Computed values

With LDA, we obtain for Bi1 Ge1 Sb1 Te4 (space group R3m, rhombohedral) a formation energy of 0.0 eV/atom.
With LDA, we obtain for P1 W1 (space group P-6m2, hexagonal) (remark: doubtful: it includes the strain energy of another functional's geometry) a formation energy of -0.5 eV/atom.
Calculations on Co1 Fe1 Ni1 Pt1 (space group Pmmm, orthorhombic) with SCAN (remark: doubtful: it includes the strain energy of another functional's geometry) yield a formation energy of -0.3 eV/atom.
With MACE-MPA-0 (machine-learned potential), we obtain for Al4 C5 Hf1 Nb1 (space group R3m, rhombohedral) a formation energy of -0.4 eV/atom.
With PBE, we obtain for MgZnSSe (space group R3m) (remark: doubtful: it includes the strain energy of another functional's geometry) a formation energy of -1.1 eV/atom.
With PET-MAD-S 1.6 (machine-learned potential), we obtain for Ca1 Mg1 S2 (space group Imma, orthorhombic) a formation energy of -2.1 eV/atom.
With WC, we obtain for Bi1 Sb1 (space group P4/mmm, tetragonal) (initial structure: Pm) (remark: doubtful: it includes the strain energy of another functional's geometry) a formation energy of 0.1 eV/atom.
With MACE-MPA-0 (machine-learned potential), we obtain for Cu1 Ge1 O2 (space group P4/nmm, tetragonal) a formation energy of -0.9 eV/atom.